* SrIrZn2 in P63/mmc, Al substituting for Zn, 1 in 16: DFT (LDA) electronic density of states near the Fermi level (within about 0.4 eV) 0.503 states/eV per atom